First-principles data

| compound | case | method | remark | result |
|---|---|---|---|---|
| a-HfO2 with an OH site density of 6.7 sites/nm² | reaction benzotriazole → C6H4N3* + H* (by N-H scission), slab cell with a surface area of 1.19 nm² | r2SCAN+rVV10 | one patch of a glass that a learned potential made | length of the new H-O bond in the product 1.02 Å; length of the new N-Hf bond in the product 2.55 Å |
| Langmuir–Hinshelwood step Al(CH3)2* + MoO2Cl2* → Al(CH3)2Cl* + MoO2Cl* on Mo(321) | - | harmonic transition-state theory on optB88-vdW//rev-vdW-DF2 | the same calculation in rev-vdW-DF2 missed its lab check on barriers; the barrier may be too low, as DFT didn't follow the whole path; a much lower path may exist | log10 of the forward rate constant in s⁻¹ (200 °C, per site at unit coverages) -6.9; log10 of the forward rate constant in s⁻¹ (300 °C, per site at unit coverages) -3.4; log10 of the forward rate constant in s⁻¹ (400 °C, per site at unit coverages) -1.0; log10 of the backward rate constant in s⁻¹ (300 °C, per site at unit coverages) -2.6 |